When an isolated Mo adatom on Cu(100) with 25% Ni in the top layer is calculated with r2SCAN+rVV10 (remark: not checked against measurements; a lower route may have been missed; functionals disagree on its spin; the added element's arrangement is assumed), the minimum activation energy for surface diffusion by hopping is 0.712 eV.
We ran r2SCAN+rVV10 on a single W adatom on Mo(110) with In in a quarter of its top layer (remark: not checked against measurements; the added element's arrangement is assumed) and found that its minimum activation energy for surface diffusion by hopping is 2.289 eV and its surface exchange barrier is 2.392 eV.
We ran RPBE on an isolated Ru adatom on Co(0001) under 1.5% biaxial compressive strain (remark: not checked against measurements) and found that its minimum activation energy for surface diffusion by hopping is 0.111 eV.
We ran GGA-PBEsol on an adsorbed Ir monomer on Rh(111) stretched biaxially by 1.5% (remark: not checked against measurements; functionals disagree on its spin) and found that its minimum activation energy for surface diffusion by hopping is 0.320 eV.
When an isolated Ni adatom on H-covered Si(111) (H bound 1:1 to the top-layer Si atoms) is calculated with rev-vdW-DF2 (remark: the same calculation in r2SCAN+rVV10 missed its lab check on barriers; the adatom is metastable, as it's lower once it enters or rearranges the surface; it lies within the top layers, so is no ordinary adatom), the minimum activation energy for surface diffusion by hopping is 0.108 eV.
When Mo_1 on Ta(100) is calculated with GGA-PBEsol (remark: the same calculation in r2SCAN+rVV10 missed its lab check on barriers), the minimum activation energy for surface diffusion by hopping is 1.402 eV.
When one adsorbed Co atom on the bare (100) surface of TiN is calculated with r2SCAN+rVV10 (remark: this method missed its lab check on barriers; functionals disagree on its spin), the minimum activation energy for surface diffusion by hopping is 0.233 eV.
We ran r2SCAN+rVV10 on a single adsorbed Ir atom on Ir(111) surface-alloyed with Ga to 25% of the top layer (remark: not checked against measurements; the added element's arrangement is assumed) and found that its minimum activation energy for surface diffusion by hopping is 0.371 eV and its surface exchange barrier is 0.579 eV.
When N_1 on W(110) is calculated with r2SCAN+rVV10 (remark: this method missed its lab check on barriers), the minimum activation energy for surface diffusion by hopping is 0.766 eV.
When an isolated Bi adatom on single-layer MoS2 is calculated with HSE06//r2SCAN+rVV10 (remark: the same calculation in r2SCAN+rVV10 missed its lab check on barriers), the minimum activation energy for surface diffusion by hopping is 0.005 eV.
We ran GGA-PBEsol on C_1 on Ag(111) (remark: the same calculation in r2SCAN+rVV10 missed its lab check on barriers) and found that its minimum activation energy for surface diffusion by hopping is 0.193 eV.
When Ta_1 on Pt(111) is calculated with GGA-PBEsol (remark: the same calculation in r2SCAN+rVV10 missed its lab check on barriers), the minimum activation energy for surface diffusion by hopping is 0.258 eV.
We ran RPBE on an individual molybdenum adatom on a two-monolayer pseudomorphic palladium film on Ru(0001) (remark: not checked against measurements; functionals disagree on its spin; the added element's arrangement is assumed) and found that its minimum activation energy for surface diffusion by hopping is 0.065 eV.
We ran GGA-PBEsol on a single adsorbed Al atom on Al(111) surface-alloyed with Zn to 25% of the top layer (remark: not checked against measurements; the added element's arrangement is assumed) and found that its minimum activation energy for surface diffusion by hopping is 0.149 eV and its surface exchange barrier is 0.308 eV.
We ran r2SCAN+rVV10 on one adsorbed Ru atom on the bare (110) surface of NiAl (remark: this method missed its lab check on barriers) and found that its minimum activation energy for surface diffusion by hopping is 0.632 eV.
When a single Ru adatom on θ-TaN(0001), with a full layer of NH in the places of the next N is calculated with RPBE (remark: the same calculation in r2SCAN+rVV10 missed its lab check on barriers; the adatom is metastable, as it's lower once it enters or rearranges the surface; it may sink or react before it hops; it has partly or wholly broken a bond of the surface; an idealized termination), the minimum activation energy for surface diffusion by hopping is 0.907 eV.
We ran RPBE on Cu/W2N(001) (single adatom, clean surface, tetragonal β-Mo2N structure type) (remark: the same calculation in r2SCAN+rVV10 missed its lab check on barriers; the surface is metastable, as it has a lower form) and found that its minimum activation energy for surface diffusion by hopping is 0.861 eV and its hopping diffusion barrier E_hop along the next-easiest direction after the easiest is 0.874 eV.
We ran GGA-PBEsol on an adsorbed Ru monomer on ML 1T-HfS2 (remark: the same calculation in r2SCAN+rVV10 missed its lab check on barriers; assumes that the spin changes freely along the path) and found that its minimum activation energy for surface diffusion by hopping is 1.091 eV.
When Ru_1 on Au(100) is calculated with GGA-PBEsol (remark: the same calculation in r2SCAN+rVV10 missed its lab check on barriers; the adatom is metastable, as it's lower once it enters or rearranges the surface), the minimum activation energy for surface diffusion by hopping is 1.395 eV and the surface exchange barrier is 0.274 eV.